Calculated properties

rev-vdW-DF2 predicts that Ge2S3H2 (space group R-3) (under biaxial strain of +1.5% in the (0001) plane, other dimensions fixed) has an average electron effective mass of 0.77 m0. PET-MAD-S 1.6+D3(BJ) (machine-learned potential) predicts that AgCN (space group P6mm) (remark: doubtful: it relaxed to a cell whose proportions differ from the given one's by over 8%) has a lowest zone-center optical phonon frequency (negative if imaginary) of 154.8 cm^-1.